Relaxed structures from a DFT study of Ta on Zn's site in MgZnSe2 (P-4m2)

They can include metastable forms and reference structures, such as a clean host or a free molecule. Learned potentials proposed many of the starting structures, and made any amorphous part.

A periodic cell (Mg24Se48TaZn23, charge -1, atomic moments summing to 1.3 μB), relaxed in r2SCAN+rVV10:
96
Lattice="0 8.1612 11.6317 8.1612 -12.2419 0 8.1612 12.2419 0" pbc="T T T"
Mg 4.076 -4.088 0.001
Mg 8.151 0.014 0.008
Mg 12.212 0.013 0.003
Mg 8.303 -8.166 0.088
Mg 3.912 4.074 0.089
Se 7.961 -10.291 1.453
Se 8.075 -6.038 1.482
Se 4.067 -2.056 1.535
Se 8.164 -2 1.543
Se 12.205 -2.003 1.532
Se 4.267 1.957 1.466
Se 8.184 2.059 1.525
Se 12.197 2.06 1.52
Se 8.162 6.121 1.527
Se 12.215 6.122 1.528
Se 4.144 6.197 1.487
Se 8.15 10.182 1.531
Zn 10.189 -7.303 2.031
Ta 2.03 2.373 2.649
Zn 6.11 -6.104 2.892
Zn 6.126 -2.054 2.905
Zn 10.194 2.059 2.935
Zn 6.11 6.132 2.897
Zn 10.188 6.15 2.909
Zn 6.085 10.181 2.89
Zn 10.189 10.24 2.929
Zn 10.188 -2.08 3.011
Zn 6.223 2.008 2.982
Zn 14.169 2.003 2.964
Se 10.177 -4.141 4.199
Se 2.032 0.122 4.196
Se 6.099 -4.079 4.301
Se 6.121 -0.028 4.329
Se 10.189 0.037 4.314
Se 14.264 -0.032 4.318
Se 6.106 4.082 4.298
Se 10.192 4.111 4.299
Se 14.284 4.08 4.286
Se 6.102 8.162 4.299
Se 10.18 8.189 4.303
Se 2.036 4.145 4.502
Mg 8.221 -4.067 5.733
Mg 3.974 8.164 5.727
Mg 4.036 0.03 5.794
Mg 8.165 -0.001 5.849
Mg 12.221 -0.007 5.841
Mg 8.148 4.099 5.813
Mg 12.243 4.095 5.802
Mg 8.131 8.191 5.821
Mg 12.227 8.189 5.819
Mg 8.185 12.268 5.79
Mg 4.125 4.067 5.909
Mg 16.264 4.073 5.902
Se 8.144 -6.077 7.338
Se 8.124 -2.064 7.325
Se 8.139 2.066 7.335
Se 12.246 2.063 7.327
Se 8.155 6.139 7.33
Se 12.223 6.135 7.324
Se 4.075 6.16 7.341
Se 4.078 10.169 7.318
Se 8.146 10.235 7.34
Se 12.215 10.236 7.335
Se 4.093 2.013 7.396
Se 8.133 14.256 7.387
Zn 6.102 -1.989 8.723
Zn 10.184 -2.046 8.66
Zn 10.195 2.068 8.69
Zn 2.029 6.122 8.704
Zn 6.111 6.136 8.704
Zn 10.192 6.131 8.714
Zn 14.266 6.137 8.698
Zn 6.092 10.247 8.726
Zn 10.181 10.225 8.723
Zn 10.19 14.281 8.745
Zn 6.139 2.017 8.781
Zn 6.087 14.257 8.767
Se 10.187 0.005 9.989
Se 2.029 4.092 10.109
Se 6.108 4.107 10.097
Se 10.188 4.101 10.093
Se 14.268 4.106 10.087
Se 2.024 8.168 10.098
Se 6.138 8.175 10.08
Se 10.181 8.175 10.096
Se 14.222 8.177 10.072
Se 10.187 12.244 10.135
Se 6.189 -0.003 10.156
Se 6.024 12.24 10.153
Mg 8.149 4.138 11.63
Mg 12.229 4.128 11.625
Mg 4.093 8.084 11.577
Mg 16.268 8.075 11.563
Mg 8.105 12.255 11.621
Mg 12.267 12.257 11.62
Mg 8.136 16.312 11.626

A periodic cell (Mg24Se48TaZn23, atomic moments summing to 1.9 μB), relaxed in r2SCAN+rVV10:
96
Lattice="0 8.1612 11.6317 8.1612 -12.2419 0 8.1612 12.2419 0" pbc="T T T"
Mg 8.152 -8.179 0.032
Mg 4.07 -4.084 0.004
Mg 12.23 -4.079 0.007
Mg 16.313 0.017 0.036
Mg 8.156 8.165 0
Se 4.457 2.043 1.306
Se 8.154 -6.116 1.527
Se 4.068 -2.039 1.534
Se 8.161 -2.038 1.522
Se 12.24 -2.038 1.527
Se 8.235 2.042 1.512
Se 12.244 2.04 1.513
Se 4.065 6.119 1.535
Se 8.161 6.121 1.524
Se 12.236 6.118 1.524
Se 8.154 10.198 1.529
Se 8.144 -10.201 1.585
Ta 2.366 2.038 2.685
Zn 6.115 -6.124 2.908
Zn 10.179 -6.11 2.929
Zn 6.122 -2.044 2.896
Zn 10.202 -2.032 2.905
Zn 10.245 2.042 2.916
Zn 14.254 2.035 2.918
Zn 6.12 6.124 2.893
Zn 10.201 6.117 2.907
Zn 6.118 10.201 2.912
Zn 10.186 10.195 2.927
Zn 6.292 2.041 2.986
Se 6.113 -4.078 4.284
Se 10.194 -4.067 4.294
Se 6.117 -0.012 4.3
Se 10.197 0.003 4.294
Se 14.263 -0.008 4.298
Se 1.995 4.079 4.283
Se 6.111 4.093 4.299
Se 10.197 4.08 4.292
Se 14.255 4.087 4.293
Se 6.113 8.154 4.286
Se 10.2 8.152 4.293
Se 10.163 12.245 4.289
Mg 8.149 -4.082 5.816
Mg 4.053 0.004 5.811
Mg 8.161 -0.009 5.827
Mg 12.233 -0.002 5.826
Mg 4.044 4.077 5.807
Mg 8.16 4.084 5.818
Mg 12.23 4.093 5.827
Mg 16.286 4.09 5.813
Mg 4.074 8.163 5.815
Mg 8.155 8.162 5.81
Mg 12.239 8.162 5.82
Mg 8.133 12.247 5.821
Se 8.149 -6.118 7.348
Se 8.156 -2.047 7.349
Se 4.08 2.042 7.336
Se 8.153 2.041 7.337
Se 12.237 2.045 7.343
Se 4.072 6.117 7.334
Se 8.17 6.12 7.332
Se 4.078 10.198 7.349
Se 8.161 10.2 7.336
Se 12.244 10.207 7.338
Se 8.17 14.295 7.327
Se 12.246 6.129 7.355
Zn 6.116 -2.04 8.733
Zn 10.199 -2.043 8.72
Zn 6.117 2.037 8.724
Zn 10.193 2.042 8.717
Zn 2.03 6.12 8.717
Zn 6.126 6.101 8.696
Zn 10.201 6.12 8.725
Zn 14.282 6.127 8.744
Zn 6.125 10.2 8.714
Zn 10.201 10.203 8.714
Zn 6.133 14.304 8.698
Zn 10.202 14.287 8.715
Se 6.126 0.001 10.11
Se 10.181 -0.003 10.105
Se 2.034 4.083 10.104
Se 6.109 4.08 10.104
Se 10.194 4.077 10.106
Se 14.274 4.078 10.113
Se 6.147 8.138 10.068
Se 2.016 8.161 10.107
Se 10.199 8.163 10.098
Se 14.285 8.168 10.12
Se 10.205 12.246 10.093
Se 6.156 12.264 10.067
Mg 4.092 8.075 11.548
Mg 4.1 12.332 11.543
Mg 8.15 4.08 11.628
Mg 8.162 8.158 11.625
Mg 12.234 8.16 11.628
Mg 8.171 12.25 11.625
Mg 12.24 12.243 11.625

A periodic cell (Mg24Se48TaZn23, charge +2, atomic moments summing to 0.7 μB), relaxed in r2SCAN+rVV10 with forces of up to 0.14 eV/Å left:
96
Lattice="0 8.1612 11.6317 8.1612 -12.2419 0 8.1612 12.2419 0" pbc="T T T"
Mg 8.17 4.086 0.003
Mg 12.233 4.088 0.002
Se 8.141 -6.122 1.504
Se 4.105 -2.038 1.51
Se 8.166 -2.045 1.519
Se 12.239 -2.042 1.52
Se 8.173 2.037 1.52
Se 12.229 2.039 1.519
Se 4.102 6.123 1.508
Se 8.168 6.122 1.522
Se 12.238 6.124 1.523
Se 8.141 10.205 1.507
Se 8.125 -10.2 1.579
Se 4.111 2.045 1.59
Zn 10.201 -5.968 2.786
Zn 10.204 10.04 2.782
Zn 6.1 -6.103 2.896
Zn 6.148 -2.063 2.899
Zn 10.203 -2.022 2.895
Ta 2.034 2.041 2.908
Zn 10.202 2.041 2.928
Zn 6.145 6.141 2.896
Zn 10.203 6.1 2.901
Zn 6.099 10.182 2.896
Zn 6.277 2.04 3.022
Zn 14.129 2.04 3.016
Se 2.035 -0.04 4.222
Se 2.036 4.118 4.23
Se 6.121 -4.083 4.284
Se 10.202 -4.066 4.284
Se 6.12 -0.022 4.296
Se 10.202 0 4.288
Se 14.282 -0.021 4.295
Se 6.121 4.102 4.298
Se 10.201 4.079 4.295
Se 14.282 4.101 4.297
Se 10.201 8.145 4.286
Se 6.122 8.161 4.281
Mg 8.155 -4.075 5.806
Mg 8.177 -0.001 5.827
Mg 12.224 -0.001 5.827
Mg 8.176 4.089 5.837
Mg 12.225 4.086 5.836
Mg 12.247 8.149 5.809
Mg 4.087 8.169 5.804
Mg 8.154 8.151 5.809
Mg 4.137 0 5.869
Mg 4.142 4.081 5.877
Mg 16.255 4.08 5.883
Mg 8.097 12.24 5.875
Se 8.174 -6.107 7.342
Se 8.16 -2.044 7.335
Se 4.063 2.038 7.35
Se 8.156 2.037 7.341
Se 12.248 2.035 7.344
Se 4.071 6.135 7.337
Se 8.165 6.13 7.345
Se 12.239 6.127 7.344
Se 4.085 10.198 7.335
Se 8.172 10.191 7.336
Se 12.229 10.193 7.33
Se 8.173 14.277 7.355
Zn 6.119 -2.038 8.701
Zn 10.204 -2.039 8.69
Zn 6.13 2.043 8.725
Zn 10.201 2.055 8.708
Zn 2.044 6.111 8.727
Zn 6.126 6.12 8.71
Zn 10.202 6.122 8.727
Zn 14.277 6.12 8.711
Zn 6.12 10.199 8.707
Zn 10.202 10.198 8.732
Zn 6.107 14.283 8.736
Zn 10.201 14.283 8.758
Se 6.103 -0.01 10.098
Se 10.204 -0.011 10.09
Se 2.041 4.088 10.111
Se 6.114 4.084 10.089
Se 10.201 4.076 10.101
Se 14.287 4.085 10.093
Se 2.044 8.177 10.096
Se 6.127 8.168 10.099
Se 10.202 8.163 10.104
Se 14.273 8.173 10.094
Se 6.136 12.229 10.104
Se 10.202 12.237 10.105
Mg 8.159 0.063 11.557
Mg 4.089 4.065 11.614
Mg 8.154 4.098 11.603
Mg 12.245 4.1 11.605
Mg 4.084 8.107 11.571
Mg 8.168 8.151 11.626
Mg 12.234 8.153 11.626
Mg 4.081 12.305 11.565
Mg 8.152 16.306 11.615
Mg 8.158 20.343 11.56

A periodic cell (Mg24Se48TaZn23, atomic moments summing to 1.8 μB), relaxed in r2SCAN+rVV10:
96
Lattice="0 8.1612 11.6317 8.1612 -12.2419 0 8.1612 12.2419 0" pbc="T T T"
Mg 8.174 -4.078 0.006
Mg 4.089 0.026 0.004
Mg 4.081 4.045 0.027
Mg 8.173 8.162 0
Se 8.043 -10.207 1.509
Se 8.181 -6.123 1.533
Se 4.125 -2.039 1.501
Se 8.172 -2.033 1.522
Se 12.246 -2.037 1.509
Se 8.133 2.043 1.512
Se 12.18 2.033 1.505
Se 4.112 6.123 1.504
Se 8.168 6.118 1.521
Se 12.248 6.125 1.509
Se 8.186 10.201 1.537
Se 4.009 2.027 1.595
Zn 6.119 -6.113 2.896
Zn 10.247 -6.007 2.866
Zn 6.141 -2.038 2.918
Zn 10.214 -2.007 2.894
Zn 6.108 2.039 2.895
Zn 10.161 2.038 2.899
Zn 14.182 2.039 2.928
Zn 6.134 6.122 2.912
Zn 10.21 6.089 2.894
Zn 10.258 10.082 2.863
Zn 6.121 10.199 2.893
Ta 1.829 2.038 3.164
Se 6.134 -4.08 4.285
Se 10.214 -4.027 4.295
Se 6.148 0.005 4.29
Se 10.203 0.013 4.29
Se 14.255 -0.011 4.273
Se 6.14 4.077 4.285
Se 10.2 4.066 4.287
Se 14.254 4.092 4.271
Se 10.215 8.107 4.297
Se 6.132 8.164 4.28
Se 2.106 4.277 4.381
Se 10.282 12.037 4.376
Mg 8.169 12.385 5.735
Mg 8.168 -4.11 5.825
Mg 8.178 -0.003 5.825
Mg 12.239 0 5.822
Mg 8.172 4.087 5.823
Mg 12.235 4.079 5.822
Mg 12.26 8.149 5.819
Mg 4.099 8.175 5.814
Mg 8.165 8.204 5.822
Mg 8.156 16.207 5.755
Mg 4.174 -0.035 5.885
Mg 4.169 4.117 5.883
Se 8.159 -6.175 7.309
Se 8.164 -2.053 7.341
Se 8.17 2.04 7.349
Se 8.161 6.141 7.332
Se 12.246 6.114 7.349
Se 4.081 10.206 7.347
Se 8.149 10.276 7.294
Se 4.085 2.042 7.353
Se 12.246 2.039 7.352
Se 4.1 6.158 7.373
Se 12.259 10.169 7.377
Se 8.151 14.288 7.414
Zn 6.143 -2.059 8.747
Zn 10.203 -2.044 8.721
Zn 6.136 2.04 8.738
Zn 10.21 2.037 8.736
Zn 2.022 6.121 8.704
Zn 6.144 6.149 8.746
Zn 10.199 6.123 8.716
Zn 14.305 6.107 8.706
Zn 6.142 10.218 8.702
Zn 10.166 10.211 8.694
Zn 6.104 14.282 8.765
Zn 10.204 14.286 8.752
Se 6.123 -0.006 10.113
Se 10.215 -0.01 10.115
Se 2.054 4.096 10.11
Se 6.145 4.087 10.103
Se 10.204 4.083 10.105
Se 14.29 4.092 10.121
Se 14.288 8.141 10.113
Se 2.051 8.161 10.104
Se 6.124 8.191 10.11
Se 10.188 8.168 10.085
Se 6.103 12.231 10.123
Se 10.203 12.235 10.103
Mg 8.169 0.019 11.614
Mg 4.102 4.082 11.614
Mg 12.247 4.087 11.62
Mg 0.011 8.133 11.61
Mg 8.162 8.166 11.624
Mg 12.226 8.16 11.608
Mg 8.157 12.244 11.62
Mg 12.235 12.237 11.628

A periodic cell (Mg12Se24TaZn11, charge +3), relaxed in HSE06:
48
Lattice="-4.0806 -8.1612 -5.8158 4.0806 -8.1612 5.8158 -8.1612 4.0806 5.8158" pbc="T T T"
Ta -2.049 -6.121 -2.903
Zn -6.334 -6.114 -2.744
Se -2.046 -8.138 -1.582
Se -2.055 -4.113 -1.566
Se -2.048 -12.258 -1.505
Se -6.117 -8.184 -1.534
Se -6.108 -4.041 -1.513
Mg -8.183 -4.155 -0.073
Mg -4.185 -8.148 0.077
Mg -4.181 -4.113 0.103
Se -4.065 -10.201 1.502
Se -0.036 -10.21 1.525
Se -8.134 -6.11 1.51
Se -4.071 -2.037 1.513
Se -0.034 -2.043 1.51
Se 0.038 -14.284 1.56
Se -4.054 -6.135 1.556
Se -0.013 -6.13 1.563
Se -8.205 -2.025 1.579
Zn -10.197 -6.35 2.734
Zn -6.128 -10.195 2.834
Zn -2.082 -10.158 2.913
Zn -6.101 -6.14 2.906
Zn -2.058 -2.083 2.929
Zn -2.035 -6.126 2.965
Zn -5.9 -2.038 3.093
Se -6.104 -12.213 4.247
Se -6.118 -8.185 4.256
Se -2.035 -8.174 4.322
Se 2.036 -8.142 4.323
Se -6.133 -4.111 4.3
Se -2.051 -4.086 4.304
Se -6.123 0.039 4.294
Mg -8.132 -8.06 5.723
Mg -4.102 -8.051 5.731
Mg -8.118 3.976 5.718
Mg -0.01 -8.154 5.83
Mg -4.074 -4.074 5.819
Mg -0.023 -4.063 5.807
Mg -4.072 -0.009 5.818
Mg -8.079 -4.058 5.892
Mg -8.071 -0.041 5.889
Se -4.065 -6.121 7.343
Se 0.009 -6.106 7.316
Se -4.098 -2.038 7.322
Zn -6.123 -5.894 8.567
Zn -2.013 -6.095 8.703
Zn -6.1 -2.041 8.717

A periodic cell (Mg12Se24TaZn11, charge +2, net moment 1 μB), relaxed in HSE06:
48
Lattice="-4.0806 -8.1612 -5.8158 4.0806 -8.1612 5.8158 -8.1612 4.0806 5.8158" pbc="T T T"
Ta -2.048 -6.116 -2.918
Zn -6.255 -6.116 -2.8
Se -2.046 -8.204 -1.601
Se -2.055 -4.036 -1.59
Se -2.046 -12.261 -1.523
Se -6.109 -8.181 -1.522
Se -6.105 -4.045 -1.508
Mg -8.146 -8.17 0.001
Mg -4.133 -8.15 0.046
Mg -8.168 -4.118 -0.043
Mg -4.13 -4.098 0.066
Se -4.066 -10.201 1.503
Se -0.032 -10.21 1.5
Se -8.123 -6.115 1.503
Se -4.049 -6.129 1.537
Se -0.014 -6.128 1.529
Se -4.054 -2.035 1.514
Se -0.019 -2.036 1.495
Se -0.041 -14.278 1.564
Se -8.12 -2.028 1.59
Zn -10.188 -6.265 2.783
Zn -6.121 -10.196 2.857
Zn -2.063 -10.172 2.907
Zn -6.094 -6.134 2.906
Zn -2.027 -6.122 2.945
Zn -2.033 -2.066 2.919
Zn -5.971 -2.04 3.024
Se -6.103 -12.215 4.272
Se -6.106 -8.179 4.272
Se -2.028 -8.168 4.311
Se 2.032 -8.139 4.301
Se -6.118 -4.105 4.304
Se -2.037 -4.082 4.298
Se -6.117 0.028 4.306
Mg -8.14 -8.107 5.741
Mg -0.002 -8.151 5.828
Mg -4.083 -8.098 5.765
Mg -8.116 -4.066 5.847
Mg -4.064 -4.076 5.815
Mg -0.009 -4.07 5.808
Mg -8.115 -0.024 5.85
Se -4.058 -6.12 7.334
Se -0.001 -6.106 7.328
Se -4.085 -2.041 7.324
Zn -6.125 -5.975 8.608
Zn -2.023 -6.104 8.722
Zn -6.11 -2.04 8.703
Mg -4.056 -4.134 11.559

A periodic cell (Mg12Se24TaZn11, charge +1, net moment 2 μB), relaxed in HSE06:
48
Lattice="-4.0806 -8.1612 -5.8158 4.0806 -8.1612 5.8158 -8.1612 4.0806 5.8158" pbc="T T T"
Zn -6.204 -6.125 -2.867
Ta -2.043 -6.12 -2.906
Se -2.054 -12.255 -1.523
Se -6.122 -8.168 -1.519
Se -2.045 -8.22 -1.502
Se -6.112 -4.074 -1.524
Se -2.045 -4.019 -1.5
Mg -8.158 -8.167 0.006
Mg -4.125 -8.171 0.04
Mg -8.158 -4.114 -0.03
Mg -4.121 -4.079 0.043
Se -0.059 -14.28 1.496
Se -4.084 -10.213 1.525
Se -0.014 -10.212 1.518
Se -8.147 -6.12 1.518
Se -4.072 -6.125 1.525
Se -0.005 -6.123 1.518
Se -8.102 -2.033 1.504
Se -4.065 -2.03 1.522
Se -0.006 -2.028 1.523
Zn -6.127 -10.203 2.898
Zn -2.054 -10.192 2.908
Zn -10.194 -6.196 2.858
Zn -6.109 -6.126 2.909
Zn -2.034 -6.119 2.914
Zn -2.036 -2.051 2.921
Zn -6.041 -2.035 2.962
Se -6.119 -12.235 4.293
Se -6.116 -8.166 4.288
Se -2.034 -8.162 4.29
Se 2.025 -8.145 4.295
Se -6.117 -4.088 4.296
Se -2.042 -4.084 4.293
Se -6.12 0.013 4.303
Mg -0.01 -8.155 5.819
Mg -8.162 -8.124 5.769
Mg -4.073 -8.114 5.781
Mg -8.121 -4.084 5.844
Mg -4.073 -4.075 5.816
Mg -0.012 -4.078 5.814
Mg -8.124 0.004 5.85
Se -4.079 -6.115 7.338
Se -0.018 -6.116 7.331
Se -4.082 -2.041 7.334
Zn -2.044 -6.113 8.727
Zn -6.127 -6.042 8.675
Zn -6.117 -2.039 8.709
Mg -4.084 -4.116 11.589

A periodic cell (Mg12Se24TaZn11, net moment 3 μB), relaxed in HSE06:
48
Lattice="-4.0806 -8.1612 -5.8158 4.0806 -8.1612 5.8158 -8.1612 4.0806 5.8158" pbc="T T T"
Zn -6.126 -6.14 -2.942
Se -6.098 -4.09 -1.581
Se -2.07 -4.088 -1.551
Se -2.006 -12.251 -1.53
Se -6.122 -8.163 -1.529
Se -2.065 -8.138 -1.549
Mg -8.148 -4.159 -0.108
Mg -4.055 -12.244 -0.024
Mg -8.153 -8.157 -0.002
Mg -4.086 -8.148 -0.014
Mg -4.094 -4.082 -0.019
Se -7.766 -2.033 1.266
Se -4.068 -10.202 1.492
Se 0.016 -10.193 1.481
Se -8.142 -6.111 1.509
Se -4.058 -6.112 1.503
Se 0.035 -6.11 1.473
Se -3.974 -2.035 1.495
Se 0.054 -2.043 1.498
Se 0.017 -14.289 1.55
Ta -9.846 -2.032 2.655
Zn -6.103 -10.204 2.873
Zn -2.023 -10.2 2.865
Zn 2.031 -10.193 2.904
Zn -10.172 -6.122 2.918
Zn -6.096 -6.114 2.877
Zn -1.994 -6.099 2.858
Zn -1.958 -2.036 2.901
Zn -5.927 -2.031 2.96
Se -1.993 -8.141 4.227
Se -6.135 -12.243 4.259
Se -6.124 -8.162 4.256
Se 2.064 -8.151 4.28
Se -6.098 -4.084 4.285
Se -2.014 -4.082 4.276
Se -6.11 0.017 4.287
Mg -4.051 -8.075 5.699
Mg -8.146 -12.225 5.823
Mg -8.134 -8.186 5.826
Mg 0.017 -8.157 5.789
Mg -8.17 -4.074 5.776
Mg -4.053 -4.086 5.802
Mg -8.179 0.012 5.778
Se -4.09 -6.127 7.317
Se -0.009 -6.123 7.309
Se -4.066 -2.044 7.311
Zn -2.046 -6.121 8.685
Zn -6.102 -2.039 8.703

A periodic cell (Mg12Se24TaZn11, charge -1, net moment 2 μB), relaxed in HSE06:
48
Lattice="-4.0806 -8.1612 -5.8158 4.0806 -8.1612 5.8158 -8.1612 4.0806 5.8158" pbc="T T T"
Zn -6.204 -6.146 -2.861
Zn -2.015 -10.128 -2.84
Se -2.035 -7.968 -1.615
Se -1.961 -12.17 -1.481
Se -6.114 -8.162 -1.464
Se -6.09 -4.061 -1.539
Se -2.012 -3.974 -1.307
Mg -8.145 -4.103 -0.059
Mg -4.021 -12.229 -0.004
Mg -8.165 -8.144 0.042
Mg -4.019 -8.129 -0.007
Mg -0.032 -8.066 -0.018
Mg 0.057 -4.067 0.124
Mg -4.112 -4.049 0.075
Se -0.181 -14.337 1.437
Se -4.093 -10.185 1.501
Se -0.119 -10.078 1.466
Se -8.17 -6.08 1.516
Se -4.07 -6.108 1.541
Se -7.969 -2.079 1.471
Se -4.038 -1.974 1.539
Se 0.016 -6.102 1.595
Se 0.045 -1.977 1.554
Ta -10.21 -1.671 2.659
Zn -6.152 -10.194 2.842
Zn -2.064 -10.124 2.922
Zn -6.122 -6.101 2.884
Zn -1.996 -2.024 2.917
Zn -2.034 -6.137 2.958
Zn -6.003 -2.027 2.989
Zn 2.039 -6.128 3.06
Se -6.143 -8.153 4.192
Se 1.975 -8.227 4.205
Se -6.139 -12.193 4.312
Se -6.11 -4.08 4.319
Se -2.006 -4.055 4.303
Se -6.122 0.034 4.33
Se -2.136 -8.143 4.373
Mg 3.948 -8.213 5.695
Mg 0.026 -8.114 5.752
Mg -4.053 -4.041 5.819
Mg -8.03 -8.126 5.908
Mg -4.254 -8.131 5.913
Se -0.024 -6.105 7.348
Se -4.016 -6.027 7.329
Se -4.136 -2.018 7.343
Zn -6.159 -7.234 7.869
Zn -2.049 -6.08 8.737

A periodic cell (Mg12Se24TaZn11, charge -3, net moment 4 μB), relaxed in HSE06:
48
Lattice="-4.0806 -8.1612 -5.8158 4.0806 -8.1612 5.8158 -8.1612 4.0806 5.8158" pbc="T T T"
Zn -6.39 -6.033 -2.749
Se -1.989 -8.005 -1.68
Se -1.895 -12.223 -1.463
Se -6.127 -8.147 -1.44
Se -2.071 -4.238 -1.404
Se -6.334 -3.992 -1.388
Mg -3.963 -8.08 -0.085
Mg -0.033 -16.207 0.022
Mg -3.964 -12.244 -0.001
Mg -0.038 -8.11 -0.039
Mg -0.043 -4.062 0.029
Mg -4.145 -4.011 -0.045
Mg -8.145 -8.092 0.092
Mg -8.501 -3.839 0.202
Se -4.08 -10.154 1.443
Se -0.145 -10.125 1.482
Se -4.035 -6.06 1.489
Se -8.147 -6.013 1.511
Se -3.897 -1.988 1.53
Se 0.12 -1.994 1.52
Se -0.458 -14.293 1.572
Se 0.039 -6.104 1.562
Se -7.635 -1.96 1.582
Ta -10.171 -1.87 2.243
Zn -6.146 -10.187 2.789
Zn -6.084 -6.051 2.835
Zn -2.012 -6.15 2.932
Zn -1.883 -1.991 2.907
Zn -2.089 -10.152 2.956
Zn -10.127 -6.086 3.001
Zn 2.043 -6.175 3.072
Zn -5.793 -1.984 3.079
Se -6.141 -8.125 4.091
Se -6.201 -12.195 4.208
Se 2.043 -8.238 4.274
Se -1.952 -4.051 4.293
Se -2.165 -8.127 4.378
Se -6.053 -4.086 4.351
Se -6.089 0.083 4.396
Mg 0.03 -8.126 5.744
Mg -3.997 -4.079 5.826
Mg -7.903 -8.251 5.979
Mg -4.379 -8.232 5.964
Se -4.097 -6.064 7.314
Se -0.131 -6.116 7.33
Se -4.149 -2.025 7.307
Zn -6.192 -7.351 7.923
Zn -2.145 -6.104 8.708

A periodic cell (Mg12Se24TaZn11, charge -2, net moment 3 μB), relaxed in HSE06:
48
Lattice="-4.0806 -8.1612 -5.8158 4.0806 -8.1612 5.8158 -8.1612 4.0806 5.8158" pbc="T T T"
Zn -1.996 -10.109 -2.803
Zn -6.258 -6.141 -2.821
Se -2.044 -7.945 -1.659
Se -1.92 -12.174 -1.465
Se -6.104 -4.05 -1.514
Se -6.105 -8.174 -1.45
Se -1.912 -4.07 -1.349
Mg -0.057 -8.027 -0.064
Mg -3.987 -12.236 0
Mg -3.98 -8.122 -0.028
Mg -8.155 -4.013 0.02
Mg -4.019 -4.05 -0.013
Mg -8.139 -8.134 0.071
Se -0.402 -14.385 1.34
Se -0.17 -10.036 1.442
Se -4.098 -10.181 1.493
Se -8.156 -6.059 1.52
Se -4.046 -6.086 1.516
Se -3.977 -1.999 1.518
Se 0.025 -6.096 1.605
Se -7.936 -2.062 1.58
Se 0.084 -1.983 1.559
Ta -10.385 -1.699 2.468
Zn -6.152 -10.19 2.843
Zn -2.076 -10.109 2.937
Zn -6.098 -6.069 2.867
Zn -1.957 -2.029 2.909
Zn -2.033 -6.152 2.966
Zn -5.955 -2.008 2.967
Zn 2.037 -6.132 3.081
Se 1.952 -8.259 4.176
Se -6.136 -8.133 4.154
Se -6.126 -12.181 4.323
Se -6.084 -4.068 4.329
Se -1.986 -4.059 4.314
Se -6.071 0.043 4.348
Se -2.175 -8.139 4.411
Mg 3.939 -8.249 5.674
Mg 0.021 -8.123 5.754
Mg -4.039 -4.065 5.833
Mg -8.075 0.016 5.931
Mg -4.342 -8.189 5.985
Mg -7.955 -8.148 5.969
Se -4.039 -6.044 7.35
Se -4.138 -2.029 7.346
Se -0.066 -6.108 7.353
Zn -6.21 -7.216 7.917
Zn -2.075 -6.077 8.755

A periodic cell (Mg12Se24TaZn11, net moment 1 μB), relaxed in HSE06 with forces of up to 0.19 eV/Å left:
48
Lattice="-4.0806 -8.1612 -5.8158 4.0806 -8.1612 5.8158 -8.1612 4.0806 5.8158" pbc="T T T"
Zn -6.178 -6.125 -2.905
Ta -2.056 -6.119 -2.875
Se -2.046 -12.264 -1.528
Se -6.119 -8.167 -1.518
Se -2.043 -8.22 -1.501
Se -6.122 -4.082 -1.523
Se -2.052 -4.018 -1.505
Mg -8.154 -8.16 0.006
Mg -4.092 -8.159 0.016
Mg -8.159 -4.083 -0.006
Mg -4.095 -4.087 0.016
Mg -0.004 -4.078 0.011
Se -0.064 -14.279 1.492
Se -4.092 -10.208 1.522
Se -0.012 -10.206 1.504
Se -8.139 -6.118 1.518
Se -4.073 -6.123 1.527
Se 0.001 -6.121 1.51
Se -8.108 -2.032 1.51
Se -4.051 -2.039 1.522
Se 0.019 -2.031 1.511
Zn -6.128 -10.204 2.909
Zn -2.046 -10.203 2.899
Zn 2.021 -10.156 2.899
Zn -10.184 -6.162 2.901
Zn -6.109 -6.117 2.915
Zn -2.026 -6.12 2.904
Zn -6.068 -2.028 2.92
Zn -2.009 -2.042 2.9
Se -6.124 -12.237 4.304
Se -6.115 -8.163 4.296
Se -2.035 -8.163 4.283
Se 2.025 -8.138 4.29
Se -6.112 -4.077 4.3
Se -2.033 -4.079 4.288
Se -6.124 0.007 4.314
Mg -8.164 -8.15 5.789
Mg -0.006 -8.159 5.819
Mg -4.071 -8.145 5.803
Mg -8.15 -4.078 5.819
Mg -4.067 -4.084 5.814
Mg 0 -4.085 5.814
Se -4.092 -6.119 7.336
Se -0.044 -6.121 7.341
Se -4.078 -2.043 7.332
Zn -2.069 -6.12 8.737
Zn -6.121 -2.041 8.716
Mg -4.093 -4.09 11.609

A periodic cell (Mg12Se24TaZn11, net moment 3 μB), relaxed in HSE06:
48
Lattice="-4.0806 -8.1612 -5.8158 4.0806 -8.1612 5.8158 -8.1612 4.0806 5.8158" pbc="T T T"
Zn -6.175 -6.126 -2.905
Ta -2.106 -6.095 -2.906
Se -2.052 -12.252 -1.533
Se -6.112 -8.162 -1.521
Se -2.036 -8.231 -1.458
Se -6.116 -4.089 -1.523
Se -2.017 -3.986 -1.425
Mg -8.154 -8.153 0.001
Mg -4.097 -8.181 0.029
Mg -8.167 -4.079 -0.003
Mg -4.104 -4.066 0.034
Se -0.118 -14.297 1.41
Se -4.087 -10.22 1.533
Se -0.003 -10.205 1.508
Se -8.155 -6.115 1.524
Se -4.076 -6.124 1.521
Se 0.007 -6.124 1.537
Se -8.102 -2.033 1.505
Se -4.051 -2.026 1.532
Se 0.023 -2.036 1.522
Zn -6.129 -10.204 2.907
Zn -2.037 -10.206 2.903
Zn 2.02 -10.172 2.896
Zn -10.198 -6.141 2.905
Zn -6.115 -6.113 2.909
Zn -2.033 -6.119 2.908
Zn -6.084 -2.024 2.917
Zn -2.008 -2.043 2.904
Se -6.118 -12.242 4.287
Se -6.111 -8.16 4.289
Se -2.033 -8.164 4.284
Se 2.027 -8.159 4.284
Se -6.111 -4.073 4.291
Se -2.037 -4.08 4.294
Se -6.113 0.009 4.302
Mg -4.067 -8.155 5.801
Mg -0.003 -8.163 5.816
Mg -8.168 -8.131 5.771
Mg -8.14 -4.058 5.818
Mg -4.075 -4.082 5.814
Mg -0.001 -4.084 5.813
Mg -8.123 -0.016 5.842
Se -4.097 -6.124 7.334
Se -0.033 -6.122 7.332
Se -4.081 -2.038 7.33
Zn -2.063 -6.123 8.725
Zn -6.113 -2.045 8.725
Mg -4.081 -4.125 11.591
